1. AgFrF<sub>5</sub> (space group C2/m, #12): HSE (remark: without LO-TO splitting) maximum zone-center phonon frequency (no LO-TO splitting) 620 cm^-1
2. WReS<sub>3</sub>Se (space group P3m1, #156): HSE06+D3(BJ) (remark: without LO-TO splitting) maximum zone-center phonon frequency (no LO-TO splitting) 462 cm^-1
3. InGaSe2 (space group P3m1): DFT-LDA (remark: without LO-TO splitting) maximum zone-center phonon frequency (no LO-TO splitting) 273 cm^-1
4. Au<sub>2</sub>Se (space group P-3m1, #164): r²SCAN (remark: without LO-TO splitting) maximum zone-center phonon frequency (no LO-TO splitting) 140 cm^-1
5. Ni<sub>4</sub>PtMn (space group Cmmm, #65), +1.5% [100] uniaxial strain: SevenNet-l3i5 (machine-learned potential) (remark: without LO-TO splitting) maximum zone-center phonon frequency (no LO-TO splitting) 241 cm^-1
6. SbRh<sub>3</sub> (space group Pm-3m, #221), under biaxial strain of +2.4% in the (001) plane: PET-OMat-S (machine-learned potential) (remark: without LO-TO splitting) maximum zone-center phonon frequency (no LO-TO splitting) 203 cm^-1
7. ZrRhPdAu (space group Pmmm), +1.6% uniaxial strain along [010], other dimensions held: r²SCAN (remark: without LO-TO splitting) maximum zone-center phonon frequency (no LO-TO splitting) 187 cm^-1
8. ZnInGaHfN4 (space group Pm): r²SCAN (remark: without LO-TO splitting) maximum zone-center phonon frequency (no LO-TO splitting) 724 cm^-1